First-principles data

1. BaAg2P2 (space group I4/mmm, no. 139): optB88-vdW density of states within about 0.2 eV of the Fermi energy 0.348 states/eV per atom
2. AlGaSb2O8 (space group P2): PBEsol G_H 105.7 GPa, isotropic Young's modulus in the Voigt–Reuss–Hill (VRH) scheme 270.0 GPa, ω_max(Γ) of the simulation cell 760.9 cm-1, enthalpy of mixing ΔH_mix from the P2/c end members AlSbO4 and GaSbO4 3.110 meV per atom, Poisson's ratio ν_H in the Hill approximation 0.277, speed of sound (longitudinal, polycrystalline) 7.402 km s⁻¹
3. calcium zirconate (space group R-3c, no. 167): HLE17 electron band mass 0.91 m0
4. MgAu2SnSSe3 (space group Cm, no. 8): r2SCAN+SOC (remark: doubtful: the gap is so narrow that the bands may be inverted) harmonic average of the effective mass of holes over crystal directions 0.151 m0
5. Rb2AgInI4 (space group P2/m, no. 10): SCAN electron band mass 0.47 m0
6. LaAl2Si2 (space group P-3m1, no. 164): rMS-RPBEl average volume per atom 22 Å³/atom
7. Cs2PbF2Cl2 (space group I4/mmm, no. 139): HSE06 computed minimum direct energy gap 4.447 eV
8. CsCoSe2 (space group C2/m, no. 12): HSE06 average volume per atom 24 Å³/atom